Compound, Space group, Case, Method, Result
CsAgF6, R-3, -, DD-r2SCANH with spin-orbit coupling, computed bandgap 5.89 eV
ScPtAl, Pnma, "wavelength: 633, thickness: 10", "PBE, for the best-conducting or the mean polarisation", lowest plasmon resonance energy (max-conductivity or avg. polarization) 14.73 eV
UTc3C, Pm-3m, (310) surface, DFT-PBEsol, surface energy γ 2.80 J/m²
LiBaSb, P63/mmc, -, G0W0 with spin-orbit coupling, computed bandgap 1.46 eV
CsNa2BAs2, I4/mmm, -, DD-RSH-CAM with spin-orbit coupling, computed bandgap 2.92 eV
L12 HoAl3, -, -, DFT (r2SCAN), ω_max(Γ) without LO-TO splitting 286 cm^-1; min. optical phonon freq. 180 cm^-1; phonon ω_rms 213 cm^-1
Li4H, R-3m, -, DFT-PBEsol, electron-phonon-coupling-weighted log-average phonon energy 21.9 meV; London penetration depth λL in the clean limit 47 nm; coherence length ξ of the defect-free superconductor 256 nm; Fermi-surface variation of the superconducting energy gap Δ 97 %; twice the first moment of the Eliashberg function α²F(ω) 865 meV²
Na5(CN2)2(N3), Cm, -, r2SCAN+rVV10, ρ 2.09 g/cm^3; E_hull (compound itself excluded from the hull) 63 meV atom⁻¹; atomisation energy per atom 4.33 eV/atom